tetragonal BaMgZn (P4/nmm) | r2SCAN meta-GGA (remark: doubtful) | c-axis ρe-ph at 300 K 145.7 μΩ cm
SrSn4Se5 (Immm) | PET-MAD-S 1.6 (machine-learned potential) | ΔHf -0.80 eV per atom
cubic BSbO4 (F-43m) | MS0 | theoretical bandgap energy 2.70 eV
monoclinic Pb4SSe2Te (P2/m) | SCAN+rVV10 (remark: doubtful: it includes the strain energy of another functional's geometry) | ΔHf -0.50 eV per atom
hexagonal CuIn (P6/mmm) | DFT (PBEsol) | lowest ω_opt(Γ) (< 0 if imaginary) 56.61 cm-1
trigonal TaReS3Se (P3m1) | HSE06+D3(BJ) | average volume per atom 18.0 Å³/atom
B1 YSb | DFT (PBEsol) | νH 0.263 | polycrystalline longitudinal sound velocity 4.348 km/s | vt (polycrystal) 2.466 km/s | Debye characteristic temperature from elastic data 267.0 K
trigonal Nb6CN2 (P312) | DFT-LDA | D(E) averaged from about 0.2 eV below to about 0.2 eV above EF 0.332 states/eV per atom
Au2MnZrSe4 (Fmm2) | r2SCAN meta-GGA | maximum zone-centre vibrational frequency of the computational cell 255.4 cm-1 | maximum local spin moment 4.395 μ_B
tetragonal Zn4SSe2Te (I-42m), -1% uniaxial deformation along [001] | DFT (PBEsol) | lowest ω_opt(Γ) (< 0 if imaginary) 66.24 cm-1
rhombohedral ScInO3 (R-3) | r2SCAN meta-GGA | average volume per atom 12.2 Å³/atom
trigonal GaAlAsN (P3m1) | DFT (PBEsol) | ΔHf -0.28 eV per atom